Computed values

SrRuPb2O6 (P21/c), (001) surface, 4.1 Å film
functional: vdW-DF-cx
ionization energy: 4.0 eV